DFT results

Compound & Symmetry & Case & Functional & Result \\
\hline
CsSnSb & C2/m & neutral Cs vacancy, 36 atoms per supercell & PBEsol & electronic density of states near the Fermi level (within about 0.4 eV) 0.224 states/eV per atom \\
ErAu$_{4}$ & I4/m & - & PBEsol & net magnetic moment μ 0.52 μB per atom \\